Calculated properties

| Formula | Space group | System | Method | Remark | Result |
|---|---|---|---|---|---|
| La₂Hf₂O₅Se₂(101) surface | I4/mmm | 12.0 Å film | r2SCAN+rVV10 | - | EA 2.15 eV |
| CoNi₃B₄ | Pm | - | DFT-PBEsol | - | computed bandgap 0.00 eV |
| Sn₃Ge₈Si₃ | P1 | Pb(Si) (next to 4 Ge), 1 in 6 | SevenNet-0 (machine-learned potential) | - | ΔE_sub 0.68 eV |
| Ga₇Te₁₀ | R32 | Pt(Te) (site 3 of 5), 1 in 20 | DFT-r2SCAN | - | lattice parameter a 14.71 Å; cell length c 17.95 Å; mean dopant-site bond length (CN = 2) 2.374 Å; ΔV_atom/V_atom 0.501 % |
| YNiAl2 | Cmmm | - | DFT-PBEsol | without LO-TO splitting | highest phonon wavenumber at q = 0 (without LO–TO splitting) 413 cm^-1 |
| TiMo₂Se₆ | P3m1 | As(Se) (site 6 of 6), 1 in 24 | rVV10 | - | ΔE_sub 1.28 eV |
| CaGe₂As₂ | R3̄m | - | MS-PBEl | doubtful: it includes the strain energy of another functional's geometry | E_f -0.41 eV/atom |
| Sr₈AuP₅ | I4̄ | neutral V(Sr) (site 2 of 2), 28-atom cell, from the pure elements | optB88-vdW | doubtful: it includes the strain energy of another functional's geometry | E_f 3.64 eV |
| Sr₂ScBiO₆ | R3̄ | Lu(Sr), 1 in 8 | DFT-r2SCAN | - | lattice parameter a 5.818 Å; cell length c 14.26 Å; mean dopant-site bond length (CN = 3) 2.288 Å; ΔV_atom/V_atom 0.707 % |
| YCo₂Zn(112̄0) surface | R3m | 4.0 Å film | DFT-r2SCAN | doubtful: it includes the strain energy of another functional's geometry | specific surface energy 1.71 J m-2 |
| ZnInF6 | R-3 | - | DFT-r2SCAN | - | mean atomic volume 13.4 Å³ per atom |
| Y₃PTe₂ | - | (10-10) film, about 11 Å thick (on the ordered crystal's own axes), with Se for the outermost Te | DFT (LDA) | - | vacuum work function 3.43 eV |
| TaNi3Pd3Al | Fmm2 | - | PET-OMat-S (machine-learned potential) | - | polycrystalline transverse sound velocity 2.730 km/s; Debye temperature from elastic constants 381.1 K |
| NbRuAu | Cmcm | - | MACE-MPA-0 (machine-learned potential) | - | bulk modulus 179 GPa |
| In3Al2PN3As | Pm | - | DFT-PBEsol | doubtful: the cell and its end members may not have kept one structure | mixing energy relative to In₃Al₂N₄As and In₃Al₂P₄As in the R3m structure 87.73 meV atom⁻¹ |
| Be₁₆PO₁₅ | Cm | - | DFT (LDA) | - | computed maximum bandgap in the neighbourhood of the Fermi energy 4.252 eV; computed occupied-unoccupied gap 0.303 eV |
| VNi₆Si | P4/mmm | - | DFT-PBEsol | doubtful: the average over energy may be far from the value at the Fermi level itself, and can even change the other way | near-Fermi-level density of states (DOS, window half-width ≈ 0.4 eV) 0.842 states/eV per atom |
| MgCd₃Hg₃S₇ | P1 | Cu(Cd) (site 1 of 3), 1 in 6 | r2SCAN-L | doubtful: the moment doesn't fit the electron count, so bands are partly filled on this k-mesh | net μ_spin per cell 0.560 Bohr magnetons; largest local magnetic moment (spin contribution) 0.202 Bohr magnetons |
| V₂Pt₃Se₅Te₅ | Cm | sheet, 2 layers | r2SCAN+rVV10 | - | net magnetic moment μ 0.14 μB/atom |
| Sn3GeSi2N8 | R3m | As substituting for N (next to 2 Si and 2 Sn), 1 in 16 | DFT (LDA) | doubtful: it includes the strain energy of another functional's geometry | ΔE_sub 3.83 eV |
| CaCuPtO₄ | Imma | F(O) (4-fold site), 1 in 16 | v2-sregTM | - | net μ_spin per cell 3 Bohr magnetons; largest local magnetic moment (spin contribution) 0.546 Bohr magnetons |
| HfCoPt₂ | P4/mmm | - | DFT-PBEsol | - | E_f -0.86 eV/atom |
| Mn₂VS₄ | C2/m | - | SevenNet-l3i5 (machine-learned potential) | without LO-TO splitting | highest phonon wavenumber at q = 0 (without LO–TO splitting) 317 cm^-1 |
| dicesium cerium hexachloride(0001) surface | P3̄m1 | 6.0 Å film | DFT (LDA) | - | EA 5.05 eV |
| MnFe₅Ni₆ | C2/m | - | DFT-PBEsol | - | longitudinal acoustic velocity (polycrystalline average) 6.114 km/s; polycrystalline transverse sound velocity 3.410 km/s; Debye temperature from elastic constants 511.7 K |
| HfNb₂Zr₃GeSi₂ | Amm2 | - | PET-MAD-S 1.6 (machine-learned potential) | - | mean atomic volume 18.7 Å³ per atom |
| BaZnCl₄(001) surface | Pbcn | 10.2 Å film | DFT-PBEsol | - | ionization potential 7.72 eV |
| SrAu2Ag2 | I4/mmm | - | DFT-r2SCAN | - | near-Fermi-level density of states (DOS, window half-width ≈ 0.2 eV) 0.357 states/eV per atom |
| Ga₂BP₃ | P3m1 | - | DFT-HSE06 | - | computed lowest direct band-gap energy E_dir 1.645 eV; harmonic mean of the directional hole effective masses 0.252 m_e |
| Nb5Se4 | I4/m | Y substituting for Nb (7-fold site), 1 in 15 | TM | doubtful: it includes the strain energy of another functional's geometry | ΔE_sub -0.89 eV |
| W2Mo2P5As3 | Cm | neutral As vacancy (next to 2 Mo, 1 P and 1 W), 36-atom cell, from the pure elements | DFT-PBEsol | - | E_f 3.06 eV |
| Al₇P₅Sb₂ | Cm | Ru(Al) (site 1 of 7), 1 in 21 | DFT-HSE06 | - | computed occupied-unoccupied gap 0.000 eV |